At the r²SCAN level, TiRuNiZn (Pmmm) (on the lattice of ScRuNiZn) shows an avg. NN distance rNN of 2.633 Å and a Ti-site bond length averaged over the 14 nearest neighbours of 2.811 Å.